ε-In2S3 by DFT (r2SCAN) (remark: doubtful) => ε(0) 19 [measured: In2S3 (I41/amd): static permittivity = 13.5]
O3 Zn1 Zr1 (No. 148) by DFT (PBEsol) => ε(0) 23
ordered Y2Si1.5Ge0.5O7 (No. 6) by DFT (r2SCAN) => ε(0) 10
ordered Ga0.8Al0.2N (No. 82) by DFT (r2SCAN) => ε(0) 9
S2 Se1 Y2 (No. 15) by DFT (r2SCAN) => ε(0) 15
Ac1 Cs1 Se1 Te1 (No. 160) by r2SCAN+D3(BJ)-ATM => ε(0) 11
F5 Ga1 K1 Rb1 (No. 47) by DFT (r2SCAN) => ε(0) 6
Ag2 Cl6 In1 Tl1 (No. 148) by DFT (PBEsol) => ε(0) 10
F6 K1 Ta1 (No. 166) by DFT (r2SCAN) => ε(0) 7
ordered Ba0.5Ca0.5F2 (No. 36) by DFT (r2SCAN) => ε(0) 9
ordered K3AuSe1.5S0.5 (No. 146) by DFT (PBEsol) => ε(0) 7
ordered CsK0.75Rb0.25Te (No. 215) by DFT (PBEsol) => ε(0) 7
Ba1 Ca1 O6 Os1 (No. 143) by DFT (PBEsol) (remark: doubtful) => ε(0) 26
Cu1 O3 Ta1 (No. 12) by r2SCAN+D3(BJ)-ATM => ε(0) 13
YScAl2O6 (R-3) by DFT (PBEsol) => ε(0) 16
Cl2 Cu1 K1 (No. 122), (001) in-plane biaxial strain of +1.5%, no out-of-plane cell relaxation by DFT (PBEsol) (remark: doubtful) => ε(0) 11
Bi2 O2 S1 (No. 58), at 4 GPa by DFT (r2SCAN) => ε(0) 180
RbYSTe (R3m) by DFT (PBEsol) => ε(0) 13
F6 Mg1 Si1 (No. 225) by DFT-LDA => ε(0) 4
AgAlS2 (P3m1), +3% biaxial strain in the (0001) plane by DFT (PBEsol) => ε(0) 22
Ba1 O8 Pd1 V2 (No. 147), +1% isotropic strain within the (11-20) plane by DFT (PBEsol) => ε(0) 13
MgSe (R3m), +3% uniaxial strain along [1-100], other dimensions held by DFT (PBEsol) => ε(0) 8
CsLuS2 (P63/mmc) by DFT (PBEsol) => ε(0) 13
Ca2 Se5 Si1 (No. 8) by DFT (r2SCAN) (remark: doubtful) => ε(0) 14
Au2 Ge1 Se2 Te2 Zn1 (No. 1) by DFT (PBEsol) (remark: doubtful) => ε(0) 16
Na4HF3 (Pm-3m) by DFT (PBEsol) => ε(0) 6
Hf1 O6 Sc1 Ta1 (No. 102), uniaxial [100] strain of +1.5% by DFT (r2SCAN) => ε(0) 31
As2 Sr3 (No. 164) by DFT-LDA (remark: doubtful) => ε(0) 18
Ag2 S4 Si1 Zn1 (No. 31), -1% isotropic strain within the (001) plane by DFT (r2SCAN) => ε(0) 8
Al1 I3 Na2 (No. 71) by DFT (PBEsol) => ε(0) 20
Ge1 O8 Zr3 (No. 121) by DFT (r2SCAN) => ε(0) 23
Al1 Ba2 O6 Ta1 (No. 225), at 8 GPa by DFT-LDA => ε(0) 19